Simulation summary

crystal	symmetry	method	result
hexagonal HfV2B6	P6/mmm, #191	r²SCAN	density 7.465 g/cm³; mean distance to the nearest neighbour 1.922 Å; lattice constant a 5.265 Å; lattice constant c 3.199 Å; mean distance from the V site to its 12 nearest neighbours 2.364 Å
tetragonal Ba2HfSe4	I4/mmm, #139	GGA-PBEsol	bulk modulus 54 GPa